First-principles data

* LiCuCl2 (lithium copper chloride) [R-3m], P = 9 GPa: PBE volume 15 Å³ per atom
* LaYAl2O6 (lanthanum yttrium aluminum oxide) [Imm2], -3% strain applied along the [001] axis: PBEsol volume 10 Å³ per atom
* Pt10AuAlP2 [Pmmm]: PBE volume 16 Å³ per atom
* Ge8SSe7 [Pm], +2.4% uniaxial strain along [010]: rev-vdW-DF2 volume 23 Å³ per atom